crystal & system & method & remark & change in the mean binding-energy difference O 1s less Ga 2p (relative to crystalline β-Ga2O3) [eV] & change in the mean binding-energy difference O 1s less Zn 2p (relative to crystalline ZnO) [eV] \\
\hline
amorphous Ga-Zn mixed oxide with a molar Ga-to-Zn ratio of 1:5 & sample 3, generated by quenching, no defect introduced & LAK ΔSCF on r2SCAN geometries & such values missed their lab check; a learned potential made the glass & -0.19 & -0.25 \\